Calculated properties

Au3 Sb2 (Pbam, No. 55), (010) face, 8.4 Å slab by r2SCAN → average nearest-neighbor distance 2.644 Å, z_max − z_min of the slab's atomic positions 7.371 Å, closest atom–atom distance 2.631 Å
MgNbCo2 (P4/mmm), (110) surface, 8.6 Å film by PBEsol → average nearest-neighbor distance 2.485 Å, z_max − z_min of the slab's atomic positions 6.784 Å, closest atom–atom distance 2.356 Å
Y3Co2 (P-3m1), (10-10) surface, 11.9 Å film by PBEsol → average nearest-neighbor distance 2.616 Å, z_max − z_min of the slab's atomic positions 10.07 Å, closest atom–atom distance 2.437 Å
Co1 Ga1 Ru1 V1 (P4mm, No. 99), (110) face, 8.4 Å slab by PBEsol → average nearest-neighbor distance 2.404 Å, z_max − z_min of the slab's atomic positions 6.812 Å, closest atom–atom distance 2.297 Å
Ag1 Al3 (Pmmn, No. 59), (100) face, 8.7 Å slab by r2SCAN → average nearest-neighbor distance 2.714 Å, z_max − z_min of the slab's atomic positions 7.282 Å, closest atom–atom distance 2.660 Å
Mo8 Nb2 W1 (C2/m, No. 12), (100) face, 7.8 Å slab by r2SCAN → average nearest-neighbor distance 2.662 Å, z_max − z_min of the slab's atomic positions 6.764 Å, closest atom–atom distance 2.639 Å
Pt2B (P63/mmc), (10-11) surface, 7.3 Å film by PBEsol → average nearest-neighbor distance 2.082 Å, z_max − z_min of the slab's atomic positions 6.155 Å, closest atom–atom distance 2.043 Å
Ga1 H1 K1 (C2/m, No. 12) by r2SCAN (remark: doubtful) → average nearest-neighbor distance 2.057 Å
Ge3 Nb4 Ti1 (I4/mcm, No. 140), (101) face, 4.5 Å slab by r2SCAN → average nearest-neighbor distance 2.612 Å, z_max − z_min of the slab's atomic positions 3.062 Å, closest atom–atom distance 2.564 Å
Sb1 Sc4 Te3 (I4/mmm, No. 139), (100) face, 5.8 Å slab by r2SCAN → average nearest-neighbor distance 2.892 Å, z_max − z_min of the slab's atomic positions 3.543 Å, closest atom–atom distance 2.865 Å
Co3 Fe2 (R-3m, No. 166), (10-11) face, 8.5 Å slab by PBEsol (remark: not the ground state) → average nearest-neighbor distance 2.397 Å, z_max − z_min of the slab's atomic positions 7.882 Å, closest atom–atom distance 2.354 Å
Pt3Pd2, (110) film, about 8 Å thick ({100} on the underlying cubic axes), with Cu for the outermost Pd by PBEsol → average nearest-neighbor distance 2.655 Å, thickness between the outermost atoms 5.633 Å, distance from a substituted site to the nearest host atom in the film 2.640 Å
AuInSn2 (R3m), (11-20) surface, 4.3 Å film by r2SCAN → average nearest-neighbor distance 2.754 Å, z_max − z_min of the slab's atomic positions 3.299 Å, closest atom–atom distance 2.715 Å
Sr2AuAl (R3m), (11-20) surface, 9.0 Å film by r2SCAN → average nearest-neighbor distance 2.871 Å, z_max − z_min of the slab's atomic positions 6.944 Å, closest atom–atom distance 2.529 Å
Cu2 Pt1 Rh1 (R3m, No. 160), (11-20) face, 5.3 Å slab by r2SCAN → average nearest-neighbor distance 2.516 Å, z_max − z_min of the slab's atomic positions 4.036 Å, closest atom–atom distance 2.480 Å
Sc4FeZn3 (P4/mmm), (110) surface, 4.5 Å film by PBEsol → average nearest-neighbor distance 2.593 Å, z_max − z_min of the slab's atomic positions 2.919 Å, closest atom–atom distance 2.270 Å
C2 Mo1 Ta1 V1 (R3m, No. 160), (11-20) face, 4.5 Å slab by r2SCAN → average nearest-neighbor distance 2.007 Å, z_max − z_min of the slab's atomic positions 3.075 Å, closest atom–atom distance 1.944 Å
As1 Fe5 (Cmmm, No. 65), (010) face, 17.8 Å slab by PBEsol → average nearest-neighbor distance 2.426 Å, z_max − z_min of the slab's atomic positions 15.97 Å, closest atom–atom distance 2.416 Å
Al2 As1 B1 P2 (P3m1, No. 156), (11-20) face, 9.2 Å slab by r2SCAN → average nearest-neighbor distance 2.160 Å, z_max − z_min of the slab's atomic positions 8.103 Å, closest atom–atom distance 1.907 Å
Sc3GeTe2 (C2/c), (010) surface, 12.0 Å film by r2SCAN → average nearest-neighbor distance 2.764 Å, z_max − z_min of the slab's atomic positions 10.75 Å, closest atom–atom distance 2.641 Å
Al4 As1 P3 (P3m1, No. 156), (11-20) face, 5.8 Å slab by HSE06 → average nearest-neighbor distance 2.339 Å, z_max − z_min of the slab's atomic positions 4.447 Å, closest atom–atom distance 2.298 Å
Se3 Te1 W2 (P2/m, No. 10), nanosheet, 1-layer by r2SCAN+D3(BJ) → average nearest-neighbor distance 2.560 Å, thickness between the outermost atoms 3.540 Å, a 3.360 Å, b 5.807 Å
Mn2Co3Al (Cmmm), (010) surface, 17.8 Å film by PBEsol → average nearest-neighbor distance 2.417 Å, z_max − z_min of the slab's atomic positions 15.80 Å, closest atom–atom distance 2.406 Å
In1 Ni2 Sc2 (P4/mbm, No. 127), (100) face, 10.6 Å slab by r2SCAN → average nearest-neighbor distance 2.593 Å, z_max − z_min of the slab's atomic positions 9.260 Å, closest atom–atom distance 2.506 Å